Computed values

At the PET-OMat-S (machine-learned potential) level, AgPb2Br5 in C2/c shows a formation energy from the elements of -0.90 eV atom⁻¹. According to PBEsol+D3, Al4AsBi3 in P-43m (remark: doubtful: it includes the strain energy of another functional's geometry) has a formation energy from the elements of 0.02 eV atom⁻¹. At the DFT-PBEsol level, Be<sub>4</sub>Se<sub>3</sub>O in P-43m shows a formation energy from the elements of -1.05 eV atom⁻¹. At the PET-MAD-S 1.6 (machine-learned potential) level, RbScTeSe in P1 shows a formation energy from the elements of -1.67 eV atom⁻¹. According to DFT-HSE06, WTaRu<sub>6</sub> in P-6m2 has a formation energy from the elements of -0.16 eV atom⁻¹. According to BEEF-vdW, Mo<sub>2</sub>SSe<sub>2</sub>Te in P3m1 has a formation energy from the elements of -0.36 eV atom⁻¹. At the DFT-r2SCAN level, CsRbCd<sub>2</sub>P<sub>2</sub> in P4mm shows a formation energy from the elements of -0.46 eV atom⁻¹. At the DFT-HSE06 level, Lu<sub>6</sub>TeS<sub>12</sub> in R-3 (remark: doubtful: it includes the strain energy of another functional's geometry) shows a formation energy from the elements of -1.64 eV atom⁻¹. At the DFT-r2SCAN level, YMgLaAg in F-43m shows a formation energy from the elements of -0.14 eV atom⁻¹. At the optB88-vdW level, TaRhCoMn in I-4m2 (remark: doubtful: it includes the strain energy of another functional's geometry) shows a formation energy from the elements of -0.23 eV atom⁻¹. According to MS1, SiSSe in Cc has a formation energy from the elements of -0.54 eV atom⁻¹. According to DFT-PBEsol, Li<sub>2</sub>TlSbBr<sub>6</sub> in R-3 has a formation energy from the elements of -1.16 eV atom⁻¹. At the DFT-HSE06 level, Ti<sub>3</sub>CN<sub>2</sub> in P-3m1 (remark: doubtful: it includes the strain energy of another functional's geometry) shows a formation energy from the elements of -1.59 eV atom⁻¹. At the LAK level, GaAl5N6 in P31m (remark: doubtful: it includes the strain energy of another functional's geometry) shows a formation energy from the elements of -1.46 eV atom⁻¹. According to DFT-r2SCAN, Nb<sub>6</sub>CN<sub>5</sub> in P-31m has a formation energy from the elements of -1.21 eV atom⁻¹. At the DFT-r2SCAN level, Ce<sub>2</sub>NBi in P4/nmm shows a formation energy from the elements of -1.43 eV atom⁻¹. At the DFT (LDA) level, V2CuGa in Pmmm (remark: doubtful: it includes the strain energy of another functional's geometry) shows a formation energy from the elements of -0.10 eV atom⁻¹. According to DFT-HSE06, Sr<sub>2</sub>MgCrO<sub>6</sub> in I4/m (remark: doubtful) has a formation energy from the elements of -2.29 eV atom⁻¹. At the DFT-r2SCAN level, WAl<sub>5</sub> in P6<sub>3</sub>22 shows a formation energy from the elements of -0.18 eV atom⁻¹. At the vdW-DF3-opt2 level, Nb2Mo2CN3 in P2/m shows a formation energy from the elements of -0.84 eV atom⁻¹. According to r²SCAN-L, Li3Sc3Ag3Al2Ga in Imm2 has a formation energy from the elements of -0.32 eV atom⁻¹. At the mBEEF level, KRhSe<sub>2</sub> in R3m shows a formation energy from the elements of -0.82 eV atom⁻¹. According to DFT-PBEsol, YPd<sub>2</sub>In in Fm-3m has a formation energy from the elements of -0.83 eV atom⁻¹. At the DFT (LDA) level, HfNbBN in R3m (remark: doubtful: it includes the strain energy of another functional's geometry) shows a formation energy from the elements of -1.22 eV atom⁻¹.